DFT (r2SCAN) gives Ga2La (P6/mmm) ((0001) in-plane biaxial strain of +1.5%) a density of states within about 0.2 eV of the Fermi energy of 0.456 states/eV per atom, a mean Fermi speed of 5.202 10⁵ m/s, an E_strain of 5.883 meV/atom and an average in-plane stress (tensile positive) of 2.626 GPa.
DFT-PBE gives WRu2Al (Fm-3m) a density of states within about 0.2 eV of the Fermi energy of 1.031 states/eV per atom and a mean Fermi speed of 2.451 10⁵ m/s.